Calculated properties

Crystal, Symmetry, System, Method, Result
Cu2ZnGeS2Te2, Fmm2, at 4 GPa, rev-vdW-DF2, calculated band-gap energy 0.00 eV
BaHfAs2, P63/mmc, -, optB88-vdW, lowest zone-center optical phonon frequency (negative if imaginary) 42.05 cm-1